First-principles data

YbPdAl in Pnma; r²SCAN; absorption of a small sphere in water (400 to 700 nm) 21 μm²/μm³; absorption of a small sphere in water (700 to 1350 nm) 4.9 μm²/μm³
YHfSn in P4/nmm; r²SCAN; absorption of a small sphere in water (400 to 700 nm) 17 μm²/μm³; absorption of a small sphere in water (700 to 1350 nm) 6.3 μm²/μm³
EuGe in Cmcm; r²SCAN; absorption of a small sphere in water (400 to 700 nm) 11 μm²/μm³; absorption of a small sphere in water (700 to 1350 nm) 7.1 μm²/μm³
Ce3Sn in Pm-3m; r²SCAN; absorption of a small sphere in water (400 to 700 nm) 16 μm²/μm³; absorption of a small sphere in water (700 to 1350 nm) 4.6 μm²/μm³
CrMnCoGa in F-43m; r²SCAN; absorption of a small sphere in water (400 to 700 nm) 9.7 μm²/μm³; absorption of a small sphere in water (700 to 1350 nm) 4.8 μm²/μm³
full-Heusler LiRhGa2; r²SCAN; absorption of a small sphere in water (400 to 700 nm) 24 μm²/μm³; absorption of a small sphere in water (700 to 1350 nm) 4.0 μm²/μm³
ZrAuAl2 in Cmcm; r²SCAN; absorption of a small sphere in water (400 to 700 nm) 13 μm²/μm³; absorption of a small sphere in water (700 to 1350 nm) 4.9 μm²/μm³
ScTaFeRu in P4mm; r²SCAN; absorption of a small sphere in water (400 to 700 nm) 9.0 μm²/μm³; absorption of a small sphere in water (700 to 1350 nm) 4.1 μm²/μm³
HfTiZn in P4/mmm; r²SCAN; absorption of a small sphere in water (400 to 700 nm) 14 μm²/μm³; absorption of a small sphere in water (700 to 1350 nm) 4.6 μm²/μm³
CaCu2GaGe in Imm2; r²SCAN; absorption of a small sphere in water (400 to 700 nm) 16 μm²/μm³; absorption of a small sphere in water (700 to 1350 nm) 7.4 μm²/μm³
Hf9In2Ga in P4/mmm; r²SCAN; absorption of a small sphere in water (400 to 700 nm) 15 μm²/μm³; absorption of a small sphere in water (700 to 1350 nm) 3.9 μm²/μm³
Nb2O3 in C2/c; r²SCAN; absorption of a small sphere in water (400 to 700 nm) 8.2 μm²/μm³; absorption of a small sphere in water (700 to 1350 nm) 3.6 μm²/μm³